First-principles data

[r²SCAN] Ta2H (P23): net magnetic moment = 0.0 μB/atom
[PBE+U] CaMn6O10 (C2): largest atomic moment = 4.20 μB, magnetisation = 0.87 T, lead of parallel spins over the best other order = -14 meV per magnetic atom
[r²SCAN] CaGdAgF₆ (No. 174): energy to give off F2 = 4.58 eV per molecule, mass that the first step gives off as F2 = 2.3 %
[HSE06] HfVF₈ (No. 65): calculated least direct gap = 4.13 eV
[r²SCAN] CsKCrO₄ (No. 156): formation energy = -2.1 eV/atom
[r²SCAN] InGaIr₂S₆ (No. 43): density = 6.57 g/cm³, energy above competing phases = 56 meV/atom, cohesive energy = 4.32 eV/atom
[a learned potential, harmonic, on a structure that the potential relaxed and DFT didn't] Ni₅V₂O₈F₄ (No. 2), element: Ni: lowest optical phonon at Γ (negative if imaginary) by a learned potential = 131 cm⁻¹, highest phonon at Γ without the LO shift by a learned potential = 850 cm⁻¹, lowest phonon among the waves that double the cell (negative if imaginary) by a learned potential = 54 cm⁻¹, most imaginary phonon (negative, or 0 if there is none) by a learned potential = 0 cm⁻¹, top of the phonon spectrum by a learned potential = 897 cm⁻¹, mean phonon frequency by a learned potential = 367 cm⁻¹
[HSE06] LuYF₆ (No. 11): calculated least direct gap = 10.18 eV
[r²SCAN] Sb6O13 (C2): formation energy = -1.4 eV/atom; vs experiment: Sb6O13 (Fd-3m): formation enthalpy -2805.8 kJ/mol (298 K)
[r2SCAN+U] LiMnO₃ (No. 12): density = 3.62 g/cm³, energy above competing phases = 193 meV/atom
[r2SCAN+rVV10] LiGdBi (No. 62): density = 8.37 g/cm³, energy above competing phases = -25 meV/atom, cohesive energy = 3.66 eV/atom, states at Fermi level = 0.15 per eV per atom
[r2SCAN+U] LiAlVF₆ (No. 102): formation energy = -3.4 eV/atom